First-principles data

Task: estimate the ωB97X-D3(BJ) result for gaseous OsO2(GeH3O)(OH).
Answer: dipole moment μ 3.17 D

Q: What does RPBE on rescaled rev-vdW-DF2 geometries give for atomic O on the Ni/Si-terminated NiSi(010) surface (axes b < a < c, 1.7 O atoms/nm², most stable site) (remark: the same calculation in rev-vdW-DF2 missed its lab check on pure metals)?
A: The O adsorption energy E_ads referenced to gas-phase H₂O minus H₂ (negative values are exothermic) is -0.83 eV.

Task: estimate the r2SCAN on r2SCAN+rVV10 geometries result for the reaction Zn-O + NH3 → Zn-NH2 + H-O of one molecule with one Zn-O bond in a-ZnSnO₃ (via the lowest-energy TS located among the bonds studied) (remark: barely checked against measurements; a learned potential made the glass; probably about 0.2 eV too low, to judge by coupled cluster on molecules; the search is unsure in glasses with a metal; a higher saddle may lie on the way).
Answer: ΔE‡ relative to the molecule's lowest minimum beside the bond 0.60 eV

Q: What does r2SCAN on HSE06 geometries give for the S_C-S_C complex in C (Fd3̄m) (+1 charge state, S = 1/2, approximate C2h symmetry)?
A: The total spin-up minus spin-down population of the C atoms is 0.58 electrons and the total spin-up minus spin-down population of the S atoms is 0.41 electrons.

Q: What does DFT (r2SCAN) give for H_i near the interfaces of the Hf₀.₅Zr₀.₅O₂/SiO₂/Si(001) stack (1.7 Å on the SiO₂ side of interface 2, the first interface of SiO₂ with Hf₀.₅Zr₀.₅O₂, bonds to 1 O (q = +1), to 2 Hf (q = -1)) (remark: one site in one model; one charge is only metastable; its depth differs with its charge; the same calculation in HSE06 missed its lab check)?
A: The thermodynamic charge-state transition energy (0/-1) from the top of the silicon valence band is -1.94 eV.

Q: What does DD-PBE0 on r2SCAN geometries give for a single Mo interstitial in densified amorphous SiO₂ (q = +3, midgap Fermi level, mean over the most stable site in each supercell) (remark: not checked against measurements; the glass is a bond-switching model)?
A: The solution energy relative to a free Mo atom is -0.05 eV.

Q: What does r2SCAN-D4//ωB97X-D3(BJ) give for the gas-phase dissociative ionization e⁻ + TeMe(SMe) → TeMe + SMe⁺ (rearranged) + 2 e⁻ (remark: not checked against measurements)?
A: The thermodynamic threshold (T = 0 K) is 10.07 eV.

Q: What does hybrid DFT (HSE06) give for interstitial H in amorphous In-W oxide (In:W = 14:1) (remark: a learned potential made the glass; not checked against measurements; the RPA puts such levels lower in energy; single trapped electrons weren't searched, and may be lower in hybrids)?
A: The site-to-site spread (1σ) in the (+1/-1) defect level with only the hydride included in charge state -1 is 0.17 eV.

Q: What does DFT (PBEsol) give for S on O's site next to a vacancy of O in rutile GeO2 (P42/mnm) (in the lowest form on its migration path) (remark: a rival form or path lies close; not checked against measurements)?
A: The lowest eigenvalue of the elastic dipole tensor in charge state +2, with the Fermi level at the VBM (positive for lattice expansion) is 16.0 eV, the middle of the three eigenvalues of the elastic dipole P, charge state q = +2, Fermi level pinned at the VBM, P > 0 for expansion is 20.5 eV and the P1 in the +2 charge state for EF = Ev (elastic dipole principal values ordered P1 ≥ P2 ≥ P3, positive for dilatation of the crystal) is 27.8 eV.

Q: What does r2SCAN molecular dynamics give for one impact of a neutral 50 eV Ar atom on α-quartz SiO₂(0001) with 9.7 geminal silanol groups/nm², dosed with 5.6 HF/nm² (incidence along the normal, b = 0.63 Å to O at height 3.1 Å above the top and b = 0.63 Å to H at height 2.6 Å above the top, aimed 0.1 Å from the highest Si atom, slab at 0 K) (remark: not checked against measurements; a longer run might end differently; one trajectory, not a mean)?
A: The number of unrestored bonds in the slab between the remaining atoms, after relaxing is 1 and the number of new bonds in the slab between the atoms that remain, after relaxing is 1.

Task: estimate the PBE0-D3(BJ)//ωB97X-D3(BJ) result for the gas-phase abstraction Ru(MeCp)2 + O → Ru(cyclo[C(CH2)CHCHCHCH])(MeCp) + OH (remark: the same calculation in ωB97M-V missed its lab check on activation energies; a lower saddle may exist).
Answer: transition-state enthalpy relative to the separated reactants at 298 K for the triplet pathway -14.6 kJ/mol

Task: estimate the DFT (PBEsol) result for the solute Au on the (111) surface of Cu (Fm3̄m) ((332) vicinal, no reconstruction, step B (close-packed, triangular microfacet), 11.7 Å terraces, Au_ad on the terrace (fcc hollow), 1 Au/7.6 Å of step).
Answer: Δz above the unrelaxed top layer of the terrace 1.95 angstrom and closest Au-Cu contact 2.49 angstrom

Q: What does rev-vdW-DF2 give for Al(N(CH3)2)3 adsorbed on Al/Sc-terminated Al3Sc(111) precovered with 2.0 Me-amd per nm² (2.03 nm² cell, Me-amd: N,N'-dimethylacetamidinate)?
A: The q_ads (Bader) is -0.74 e, the work function change upon adsorption, ΔΦ is -0.04 eV and the highest-frequency harmonic mode of the adsorbate is 3074 cm-1.

Task: estimate the binary-encounter-Bethe (BEB) theory on Hartree-Fock orbitals with an ωB97M-V threshold result for gaseous P(NH2)(NHtBu)2 (name: aminobis(tert-butylamino)phosphine) (remark: not checked against measurements).
Answer: total electron-impact ionization cross section at 50 eV 29.1 Å², total electron-impact ionization cross section at 70 eV 31.1 Å², total electron-impact ionization cross section at 100 eV 30.4 Å², total electron-impact ionization cross section at 200 eV 24.2 Å², total electron-impact ionization cross section at 500 eV 14.2 Å² and total electron-impact ionization cross section at 1000 eV 8.59 Å²

Task: estimate the B3LYP-D4/C-PCM result for the second transition state in the aqueous cleavage of the Si-H bond of SiH(GeH3)2-H (a cluster model of SiGe) by F⁻ with NH4⁺ (3 further explicit waters, etchant at 1 mol/L, its parts already together, associative path; at this point: Si-H breaks and H transfer).
Answer: Si–H_LG distance (LG: leaving group) 1.935 angstrom and imag. freq. (abs. value) 566 cm-1

Task: estimate the harmonic transition-state theory on RPBE//rev-vdW-DF2 result for the reaction Ni(tmeda)Cl* + Al(C2H5)3Cl* → Ni(tmeda)(C2H5)Cl* + Al(C2H5)2Cl* on Al-terminated Ni2Al3(10-11) (tmeda: tetramethylethylenediamine) (remark: the path may rise further; only an estimate, as no saddle converged).
Answer: log10 of the forward rate coefficient in s⁻¹ per surface site at 200 °C, for unit coverages of the reactants -5.7, log10 of the forward rate coefficient in s⁻¹ per surface site at 300 °C, for unit coverages of the reactants -2.7 and log10 of the forward rate coefficient in s⁻¹ per surface site at 400 °C, for unit coverages of the reactants -0.6

Q: What does DFT (r2SCAN) give for a Ga atom (with a share of the trapped electrons; neighbours O at 1.89, 1.91 and 1.97 Å; nearest metal Ga at 2.53 Å; 3.12 Å from the defect) at an O vacancy holding one H (charge -1; as H on metal; the missing O was bonded to 2 Ga and 1 Zn; nearest metals Ga at 1.8 Å, Ga at 1.9 Å, Ga at 3.1 Å, Ga at 3.1 Å and Zn at 3.3 Å) in a-GaZnO (Ga:Zn = 2:1) (remark: a learned potential made the glass; metals trap two of the electrons)?
A: The Δns in the atomic sphere relative to the same atom without the defect is 0.09.

Task: estimate the hybrid DFT (HSE06) result for Pt_Zr in monoclinic ZrO₂ (charge +1, spin 1/2, about C1 symmetry, nucleus: O with 1 Pt at 2.00 Å and 3 Zr at 2.18 to 2.34 Å, 3.93 Å from the atom with the most spin).
Answer: isotropic ¹⁷O HFCC 1.67 MHz, A_dip(¹⁷O) (A∥ = A_iso + 2A_dip) -4.91 MHz, oxygen-17 quadrupole coupling constant (QCC) -6.20 MHz, η_EFG 0.21, net spin within the atom's Voronoi cell 0.016 electrons and atomic p spin population ρp (PAW sphere) 0.011 electrons

Task: estimate the DFT (r2SCAN) result for the polar Pca2₁ phase of Hf₀.₂₅Zr₀.₇₅O₂ with 12.5 cat.% Y and compensating vacancies on 3.12% of O sites (stress-free, single Zr₂₁Hf₇Y₄O₆₂ special quasirandom structure, collective polarization reversal through the nonpolar tetragonal intermediate) (remark: the same calculation in r2SCAN+rVV10 missed its lab check; a more distorted form of the stress-free polar phase is lower; real films switch at far lower fields).
Answer: intrinsic Ec from the steepest slope of the path (forward) 7.9 MV/cm and Ec,int from the path's maximum slope, backward direction 7.8 MV/cm

Task: estimate the r2SCAN on r2SCAN+rVV10 geometries result for the reaction Si-H + HBr → Si-Br + H2 of one molecule with one Si-H bond in hydrogenated amorphous silicon carbide (a-SiC:H, 42 at.% H, Si₄₀C₄₄H₆₀ cell) (for one typical Si–H bond of length 1.48 Å, with Si bound to 1 H and 3 C and the departing H bound to 1 Si) (remark: the same calculation in r2SCAN+rVV10 missed its lab check on reaction energies; the glass is a bond-switching model).
Answer: energy change on reaction (starting from the free gas and the empty glass, by-product lost to the gas phase, negative if energetically favoured) -0.11 eV

Q: What does HSE06 ΔSCF on r2SCAN geometries give for the C_As-V_As complex in zinc-blende AlAs (F4̄3m) (charge 0, atom: Al with 1 C at 1.95 Å and 2 As at 2.46 Å, 1.9 Å from the defect) (remark: such values missed their lab check, which had only other elements; one k-point can split like atoms by about 0.3 eV)?
A: The Al 2p BE shift vs. pristine crystal is 0.55 eV.

Task: estimate the rev-vdW-DF2//r2SCAN+rVV10 result for the reaction HfH* + F* + SiH4(g) → HfH2* + SiH3F(g) at the added Hf atom (originally bonded to 6 F) on HfF₄(100) with a single HfF₄ unit added (lateral cell area of 1.52 nm²) (remark: not checked against measurements).
Answer: ligand-uptake reaction energy 0.91 eV

Task: estimate the DFT (r2SCAN) result for an O atom (neighbours Ga at 1.88 Å (which has 4 O), In at 2.10 Å (6 O), In at 2.13 Å (4 O); 3.15 Å from the defect) at an O vacancy holding one H (charge -1; as H on metal; the missing O was bonded to 2 In and 2 Ga; nearest metals Ga at 2.3 Å, In at 2.3 Å, Ga at 2.5 Å, In at 2.7 Å and Ga at 2.8 Å) in a-InGaO (In:Ga = 1:1) (remark: not checked against measurements; a learned potential made the glass; it may ionize in a larger cell; metals trap two of the electrons, and in HSE06 such forms are almost never as stable as charge +1; without the cell's charged background, about 0.2 eV higher per unit of positive charge; with the core hole its sign may differ).
Answer: O 1s binding energy shift in the initial-state approximation, relative to the O mean in the pristine film -0.70 eV and O 1s BE shift (initial state only, same atom, defective minus pristine) -0.49 eV

Q: What does HSE06//r2SCAN+rVV10 give for the reaction HCl(g) → Cl(surface) + 1/2 H2(g) on Si(111) slab with Cl surface coverage of 5.2 atoms per square nanometre, built from the bare (2×2) surface with adatoms and rest atoms (lateral cell area of 1.53 nm²) (remark: r2SCAN+rVV10 missed its lab check on metals; a rebuilt layer, which a real surface needn't reach)?
A: The coverage-averaged reaction energy, 0 → this coverage is -1.61 eV.